DFT results

| formula | system | theory | remark | bare-substrate work function [eV] |
|---|---|---|---|---|
| bare Pt(111) | ordered monolayer of the carboxylic acid C7H6O2 (R-COOH → RCOO* + ½ H2, R = phenyl), 4.28 molecules per nm², 2 per cell | optB88-vdW on rev-vdW-DF2 geometries | not checked against measurements; noisy by about 0.05 eV | 5.99 |
| Ir(111) (clean surface) | ordered monolayer of the phosphonic acid C18H39O3P (R-PO(OH)2 → RPO3H* + ½ H2, R = octadecyl), 1-molecule cell, 5.24 molecules/nm² | rev-vdW-DF2 | not checked against measurements | 5.79 |
| Al(111) (clean surface) | ordered monolayer of the alkyne C10H18 (R-C≡CH → RCC* + ½ H2, R = octyl), 1-molecule cell, 3.63 molecules/nm² | BEEF-vdW on rev-vdW-DF2 geometries | not checked against measurements | 4.29 |